formula	case	functional	remark	overall energy of reaction per atom etched [eV]
five-coordinate site of α-AlF3(01-12)	reaction Al* + 3 F* + H(Me2amd)(g) → Al vacancy + AlF2(Me2amd)(g) + HF(g) (Me2amd = N,N'-dimethylacetamidinate) at a top Al atom (originally bonded to 5 F), cell area 1.92 nm²	rev-vdW-DF2//r2SCAN+rVV10	r2SCAN+rVV10 missed its lab check on which materials etch	4.40
HfF4(100) with one added HfF4 unit	reaction Hf* + 4 F* + 2 pyridine(g) → HfF4(py)2(g) (py = pyridine) at the added Hf atom (originally bonded to 6 F), cell area 1.52 nm²	HSE06-D3(BJ)//r2SCAN+rVV10	not checked against measurements	-0.43
fluorinated α-Al2O3(0001) with 10.2 F/nm²	reaction Al* + 3 F* + 3 HCl(g) → Al vacancy + AlCl3(g) + 3 HF(g) at a top Al atom (originally bonded to 3 F and 3 O), for a reconstructed variant of the surface, lateral cell area 1.37 nm²	HSE06-D3(BJ)//r2SCAN+rVV10	r2SCAN+rVV10 missed its lab check on which materials etch; the starting site has a lower form; the surface has many rebuilt forms, and lower ones may exist	5.00
am-HfO2 with 6.7 F per nm² of surface	reaction Hf* + 4 F* + 4 SiBr4(g) → Hf vacancy + HfBr4(g) + 4 SiFBr3(g) at a top Hf atom (originally bonded to 5 F and 1 O), cell area 1.19 nm²	RPBE//r2SCAN+rVV10	r2SCAN+rVV10 missed its lab check on which materials etch; one patch of a glass that a learned potential made; the surface is metastable, as it has a lower form	0.62
glassy HfF4	reaction Hf* + 4 F* + TMEDA(g) → Hf vacancy + HfF4(TMEDA)(g) (TMEDA = tetramethylethylenediamine) at a top Hf atom (originally bonded to 6 F), cell area 1.39 nm²	HSE06-D3(BJ)//r2SCAN+rVV10	not checked against measurements; one site of one small amorphous model	0.80